Computed values

Co at the Σ9 (111)/(-1-15)[1-10] ATGB of fcc Cu, optimal segregation site, A = 1.00 nm² per solute atom | r²SCAN | shortest Co-Cu distance from the solute: 2.43 angstrom | Bader charge of solute Co: 0.20 e | Hirshfeld spin moment of the Co solute: 1.86 μB | Voronoi cell volume of the Co solute: 11.9 Å³